Computed values

optB88-vdW gives the (100) surface of HfNF (space group Pmn2$_1$) (8.3 Å slab) a VBM depth below vacuum of 4.56 eV. DFT (PBE) predicts that the (110) surface of zinc-blende BP (space group F-43m) (16.1 Å film) has a VBM depth below vacuum of 5.50 eV. DFT-LDA predicts that the (11-20) surface of CdHgSeTe (space group P3m1) (8.8 Å film) has an E$_{vac}$ − E$_{CBM}$ of 4.61 eV. PBE+D3(BJ) predicts that an atomically thin sheet of ordered Hf$_{0.5}$Zr$_{0.25}$Ti$_{0.25}$S$_2$ (space group C2/m) (1L) has a calculated minimum direct energy gap of 0.625 eV. DFT-LDA predicts that NbP (niobium phosphide) (space group I4$_1$md) (remark: doubtful: it includes the strain energy of another functional's geometry) has a formation energy from the elements of -1.10 eV/atom. DFT (r2SCAN) gives the (010) surface of ordered InP$_{0.75}$As$_{0.25}$ (space group Cm) (6.3 Å slab) a VBM depth below vacuum of 5.62 eV. DFT (PBEsol) gives Sn$_2$Ge$_5$C (space group Pm) a volume of 22.7 A^3/atom. PET-OMat-S (machine-learned potential) predicts that the (0001) surface of Co$_2$Mn (space group P$\bar{3}$m1) (6.0 Å slab) has a surface energy σ of 2.17 J m⁻².